Sr2Mg3Pt2 (C2/m) was studied in r²SCAN, where its formation energy from the elements equals -0.7 eV atom⁻¹.

Within r²SCAN, AgPt4Sr2As3 (P-4m2) is found to have an interband ε2 averaged over 800–2500 nm of 18.

Fe3Mo3C (Fd-3m) was studied in r²SCAN (remark: metallic, and in good metals electrons carry most of the heat), where its Pugh ratio (K/G) equals 2.01, its longitudinal sound velocity equals 6.54 km s⁻¹, its transverse elastic wave velocity vt equals 3.57 km s⁻¹, its mean sound velocity vm equals 3.99 km s⁻¹, its Debye temperature TD equals 511 K and its κ_min equals 1.4 W/(m·K).

Within r²SCAN, ThCF (C2/m) is found to have an incompressibility of 114 GPa.

Within r²SCAN, Au2U (P6/mmm) is found to have a resistivity × MFP, worst axis of 41.2 ×10⁻¹⁶ Ω m².

Within HSE06, Ag2RbF4 (C2/c) is found to have a theoretical bandgap energy of 1.8 eV.

NbGaCaO5 (C2/c) was studied in r²SCAN, where its formation energy from the elements equals -2.8 eV atom⁻¹.

Within r²SCAN, the 119Sn nuclear gamma resonance (NGR) spectrum of Heusler SnPd2Tm is found to have a chemical isomer shift of tin relative to SnO2 or CaSnO3 of 1.51 mm/s and a quadrupole splitting ΔEQ of Sn of 0.00 mm/s.

Within r²SCAN, Cu4TiSc (P4/mmm) is found to have a maximum spin moment within an atomic sphere of 0.37 μB.

Within r²SCAN, GaPtRhTi (I-4m2) is found to have a volume per atom of 14 A^3/atom.

RaK4H6 (Cmcm) was studied in r²SCAN, where its Vzz at the Ra nucleus equals -12.5 ×10²¹ V/m² and its radium electric field gradient (EFG) asymmetry parameter equals 0.25.

Cu2Ba2SbO6 (C2/m) was studied in r²SCAN, where its μ_0M_s equals 0.072 T and its spin polarization P at the Fermi energy equals -100 %.